DFT results

## unsupported 6-cation-layer HfO$_{2}$ (100) slab cleaved from the monoclinic P21/c phase, H$_{2}$O coverage of 3 per 27 Å² on each side
r2SCAN on r2SCAN+rVV10 geometries results
remark: not checked against measurements
energy relative to the bulk monoclinic (P21/c) phase and free H2O at 0 K: -120.1 meV per cation